Simulation summary

Calculations on LaYO3 (P-6m2) (-1.6% biaxial strain in the (0001) plane) with PBEsol yield a theoretical VBM–CBM gap of 1.72 eV.
With rev-vdW-DF2, we obtain for InB₇P₆As₂ (P3m1) (biaxial ε∥ = +1.6%, (0001) plane) an average volume per atom of 14.2 Å^3/atom.